TiCrSb<sub>2</sub> (P-3m1) by PBE (remark: doubtful) -> net spin moment 0.48 μB per atom
In<sub>2</sub>PSb, (11-20) slab, ~9 Å thick ({110} of the parent cubic lattice), outermost Sb replaced by Bi by PBE -> average nearest-neighbor distance 2.644 Å, distance between the outermost atomic planes 7.972 Å, d<sub>NN</sub> between a substituted site and the rest of the film 2.902 Å